Computed values

[DFT-r2SCAN] CaCd₂P₂ (space group P3̄m1): phonon free energy F_ph(50 K) = 30 meV per atom, phonon free energy F_ph(100 K) = 26 meV per atom, phonon free energy F_ph(200 K) = 5 meV per atom, phonon free energy F_ph(298 K) = -26 meV per atom, phonon free energy F_ph(600 K) = -164 meV per atom, phonon free energy F_ph(1000 K) = -407 meV per atom
[DFT-r2SCAN] YCuSe₂ (space group P3m1): phonon free energy F_ph(50 K) = 25 meV per atom, phonon free energy F_ph(100 K) = 20 meV per atom, phonon free energy F_ph(200 K) = -3 meV per atom, phonon free energy F_ph(298 K) = -37 meV per atom, phonon free energy F_ph(600 K) = -185 meV per atom, phonon free energy F_ph(1000 K) = -442 meV per atom
[r2SCAN+rVV10] C₄H₁₁GaN₂S₂ (space group P2₁/c): phonon free energy F_ph(50 K) = 226 meV per atom, phonon free energy F_ph(100 K) = 225 meV per atom, phonon free energy F_ph(200 K) = 219 meV per atom, phonon free energy F_ph(298 K) = 210 meV per atom, phonon free energy F_ph(600 K) = 164 meV per atom, phonon free energy F_ph(1000 K) = 68 meV per atom
[DFT-r2SCAN] La₂AgBiS₅ (space group Pnma): phonon free energy F_ph(50 K) = 28 meV per atom, phonon free energy F_ph(100 K) = 23 meV per atom, phonon free energy F_ph(200 K) = 0.0 meV per atom, phonon free energy F_ph(298 K) = -34 meV per atom, phonon free energy F_ph(600 K) = -179 meV per atom, phonon free energy F_ph(1000 K) = -432 meV per atom
[DFT-r2SCAN] nickel cobalt sulfide (NiCo₂S₄) (space group Fd3̄m): phonon free energy F_ph(50 K) = 49 meV per atom, phonon free energy F_ph(100 K) = 48 meV per atom, phonon free energy F_ph(200 K) = 38 meV per atom, phonon free energy F_ph(298 K) = 19 meV per atom, phonon free energy F_ph(600 K) = -79 meV per atom, phonon free energy F_ph(1000 K) = -266 meV per atom
[r2SCAN+U] AgCoRhF₆ (space group P312): phonon free energy F_ph(50 K) = 49 meV per atom, phonon free energy F_ph(100 K) = 46 meV per atom, phonon free energy F_ph(200 K) = 32 meV per atom, phonon free energy F_ph(298 K) = 9 meV per atom, phonon free energy F_ph(600 K) = -102 meV per atom, phonon free energy F_ph(1000 K) = -305 meV per atom
[DFT-r2SCAN] scandia (Sc₂O₃) (space group R3̄c): phonon free energy F_ph(50 K) = 68 meV per atom, phonon free energy F_ph(100 K) = 68 meV per atom, phonon free energy F_ph(200 K) = 62 meV per atom, phonon free energy F_ph(298 K) = 49 meV per atom, phonon free energy F_ph(600 K) = -28 meV per atom, phonon free energy F_ph(1000 K) = -184 meV per atom
[DFT-r2SCAN] BiPtScO6 (space group P42nm): phonon free energy F_ph(50 K) = 67 meV per atom, phonon free energy F_ph(100 K) = 66 meV per atom, phonon free energy F_ph(200 K) = 57 meV per atom, phonon free energy F_ph(298 K) = 41 meV per atom, phonon free energy F_ph(600 K) = -45 meV per atom, phonon free energy F_ph(1000 K) = -213 meV per atom